crystal; symmetry; functional; remark; result
Rb₂SbCl₃F₂; P1̄; r2SCAN+rVV10; -; "elastic constant C45 -0.5 GPa; elastic constant C46 -2.3 GPa; elastic constant C56 0.5 GPa"
VW₃(PO₄)₆; P1; r2SCAN+U; -; "elastic constant C44 53.8 GPa; elastic constant C55 57.1 GPa; elastic constant C66 51.0 GPa; elastic constant C14 15.2 GPa; elastic constant C15 3.4 GPa; elastic constant C16 4.1 GPa"
Mn₂ScTaO₆; P2₁/c; r2SCAN+U; -; elastic constant C46 3.9 GPa
CdInSbSe; R3m; r2SCAN+rVV10; -; "elastic constant C11 78.8 GPa; elastic constant C12 34.9 GPa; elastic constant C13 30.8 GPa; elastic constant C33 82.3 GPa; elastic constant C44 15.8 GPa; elastic constant C14 -7.0 GPa"
Ca8Mg2Ag; C2/m; DFT-r2SCAN; -; "elastic constant C44 9.7 GPa; elastic constant C55 7.0 GPa; elastic constant C66 11.7 GPa; elastic constant C15 -2.2 GPa; elastic constant C25 3.2 GPa; elastic constant C35 -1.4 GPa"
K₂C₃O₃N₃H; Cmcm; DFT-r2SCAN; -; "elastic constant C44 3.2 GPa; elastic constant C55 10.4 GPa; elastic constant C66 18.6 GPa"
TiNi₃Zn₂; P4/mmm; DFT-r2SCAN; -; "elastic constant C11 221 GPa; elastic constant C12 125 GPa; elastic constant C13 157 GPa; elastic constant C33 204 GPa; elastic constant C44 109 GPa; elastic constant C66 74.3 GPa"
CaIn₄SnSe₈; R3m; r2SCAN+rVV10; -; "elastic constant C11 70.5 GPa; elastic constant C12 44.7 GPa; elastic constant C13 44.9 GPa; elastic constant C33 67.0 GPa; elastic constant C44 5.2 GPa; elastic constant C14 5.4 GPa"
SrLaCuGe₃; Fmmm; DFT-r2SCAN; -; "elastic constant C11 152 GPa; elastic constant C12 34.0 GPa; elastic constant C13 45.7 GPa; elastic constant C22 113 GPa; elastic constant C23 30.1 GPa; elastic constant C33 155 GPa"
La₂Cu₄GaSi₃; P4̄m2; DFT-r2SCAN; -; "elastic constant C11 193 GPa; elastic constant C12 45.7 GPa; elastic constant C13 83.7 GPa; elastic constant C33 159 GPa; elastic constant C44 83.6 GPa; elastic constant C66 56.7 GPa"
Gd(SO₄)F; Pnma; DFT-r2SCAN; -; "elastic constant C44 22.2 GPa; elastic constant C55 57.8 GPa; elastic constant C66 11.9 GPa"
Mg2PdIn2; I4/mmm; DFT-r2SCAN; elastically unstable; "elastic constant C11 77.9 GPa; elastic constant C12 46.0 GPa; elastic constant C13 46.1 GPa; elastic constant C33 65.3 GPa; elastic constant C44 -71.3 GPa; elastic constant C66 27.2 GPa"
Y₂IrSi; P2₁/m; DFT-r2SCAN; -; elastic constant C46 -1.9 GPa
Ti3CuGa3; C2/m; DFT-r2SCAN; -; "elastic constant C44 118 GPa; elastic constant C55 76.7 GPa; elastic constant C66 65.9 GPa; elastic constant C15 1.0 GPa; elastic constant C25 6.7 GPa; elastic constant C35 0.1 GPa"
VWRuPt; Pmmm; DFT-r2SCAN; -; "elastic constant C44 185 GPa; elastic constant C55 231 GPa; elastic constant C66 178 GPa"
Tl₂CN₂; P1̄; r2SCAN+rVV10; -; "elastic constant C24 0.6 GPa; elastic constant C25 1.3 GPa; elastic constant C26 0.2 GPa; elastic constant C34 -1.7 GPa; elastic constant C35 -2.0 GPa; elastic constant C36 -2.5 GPa"
Ca₅LaN₄; C2/m; DFT-r2SCAN; -; elastic constant C46 -3.9 GPa
MgZnSe₂; P3m1; r2SCAN+rVV10; -; "elastic constant C11 87.7 GPa; elastic constant C12 45.6 GPa; elastic constant C13 37.7 GPa; elastic constant C33 103 GPa; elastic constant C44 17.0 GPa; elastic constant C14 -0.6 GPa"
SrRhPdSn2; P4/nmm; DFT-r2SCAN; -; "elastic constant C11 131 GPa; elastic constant C12 60.1 GPa; elastic constant C13 72.8 GPa; elastic constant C33 126 GPa; elastic constant C44 36.5 GPa; elastic constant C66 43.3 GPa"
AgPdO₂; Pmmm; DFT-r2SCAN; -; "elastic constant C44 20.4 GPa; elastic constant C55 5.4 GPa; elastic constant C66 7.7 GPa"
V₄CrRu; Cmmm; DFT-r2SCAN; -; "elastic constant C11 373 GPa; elastic constant C12 143 GPa; elastic constant C13 207 GPa; elastic constant C22 416 GPa; elastic constant C23 142 GPa; elastic constant C33 372 GPa"
HfPtGa; P6̄2c; DFT-r2SCAN; -; "elastic constant C11 300 GPa; elastic constant C12 126 GPa; elastic constant C13 129 GPa; elastic constant C33 251 GPa; elastic constant C44 99.5 GPa"
La6Sb5S; C2/m; r2SCAN+rVV10; -; "elastic constant C11 105 GPa; elastic constant C12 31.7 GPa; elastic constant C13 45.2 GPa; elastic constant C22 105 GPa; elastic constant C23 45.3 GPa; elastic constant C33 91.0 GPa"
breathing pyrochlore CuGaCr₄S₈; -; DFT-r2SCAN; -; "elastic constant C11 151 GPa; elastic constant C12 69.9 GPa; elastic constant C44 53.8 GPa"
Sr₃InGaSn₂; Imm2; DFT-r2SCAN; -; "elastic constant C44 17.2 GPa; elastic constant C55 26.0 GPa; elastic constant C66 30.1 GPa"
C₂₂H₂₄N₂NiO₈; P1̄; r2SCAN+rVV10; -; "elastic constant C24 -3.6 GPa; elastic constant C25 9.2 GPa; elastic constant C26 -5.2 GPa; elastic constant C34 -18.1 GPa; elastic constant C35 40.8 GPa; elastic constant C36 -15.3 GPa"
Zr2IrGa; P21/m; DFT-r2SCAN; -; elastic constant C46 -4.3 GPa
irarsite (IrAsS); P2₁3; DFT-r2SCAN; -; "elastic constant C11 401 GPa; elastic constant C12 72.8 GPa; elastic constant C44 101 GPa"
S₄I₂O₁₅; P1; r2SCAN+rVV10; -; "elastic constant C24 3.5 GPa; elastic constant C25 -7.4 GPa; elastic constant C26 -6.8 GPa; elastic constant C34 -3.6 GPa; elastic constant C35 -5.8 GPa; elastic constant C36 1.0 GPa"
Ba₂SrGa₂; Immm; DFT-r2SCAN; elastically unstable; "elastic constant C11 49.5 GPa; elastic constant C12 4.0 GPa; elastic constant C13 22.8 GPa; elastic constant C22 68.0 GPa; elastic constant C23 9.4 GPa; elastic constant C33 27.3 GPa"
Pd2CuZn3Al3; P-62m; DFT-r2SCAN; -; "elastic constant C11 222 GPa; elastic constant C12 112 GPa; elastic constant C13 89.1 GPa; elastic constant C33 180 GPa; elastic constant C44 43.9 GPa"
GaNbO₄; I4̄; r2SCAN+rVV10; -; "elastic constant C11 27.1 GPa; elastic constant C12 -16.9 GPa; elastic constant C13 2.9 GPa; elastic constant C33 32.2 GPa; elastic constant C44 2.7 GPa; elastic constant C66 11.0 GPa"